{"compound": "Ni3Cu2Al", "space_group": "P-3", "system": "neutral missing Al atom, 36-atom cell, from the pure elements", "method": "r2SCAN meta-GGA", "formation energy [eV]": 3.39}
{"compound": "Ni9AlGe2", "space_group": "P4/mmm", "system": "neutral missing Al atom, 48-atom cell, from the pure elements", "method": "r2SCAN+rVV10", "remark": "doubtful: it includes the strain energy of another functional's geometry", "formation energy [eV]": 3.89}
{"compound": "Mg5Ag6Al", "space_group": "C2/m", "system": "neutral Mg-on-Ag antisite (next to 6 Ag, 2 Al and 6 Mg), 24-atom cell, from the pure elements", "method": "DFT (PBEsol)", "formation energy [eV]": 0.55}
{"compound": "In3Ga2AlSb6", "space_group": "P2", "system": "neutral Al on the Ga site, 24-atom cell, from the pure elements", "method": "SevenNet-l3i5 (machine-learned potential)", "formation energy [eV]": -0.07}
{"compound": "ordered Mg0.625Cd0.375S", "space_group": "P-4", "system": "neutral Cd on the Mg site (site 4 of 4), 32-atom cell, from the pure elements", "method": "WC", "remark": "doubtful: it includes the strain energy of another functional's geometry", "formation energy [eV]": 1.61}
{"compound": "Hf2ZrCr2N5", "space_group": "R-3m", "system": "neutral N self-interstitial, 40-atom cell, from the pure elements", "method": "DFT (PBEsol)", "formation energy [eV]": 1.39}
{"compound": "LaIrSb", "space_group": "P31m", "system": "neutral missing Sb atom, 27-atom cell, from the pure elements", "method": "DFT (PBEsol)", "formation energy [eV]": 1.64}
{"compound": "Ir3RhIn4", "space_group": "I4/mmm", "system": "neutral missing Ir atom (8-fold site), 32-atom cell, from the pure elements", "method": "HSE06 hybrid DFT", "remark": "doubtful: it includes the strain energy of another functional's geometry", "formation energy [eV]": 0.17}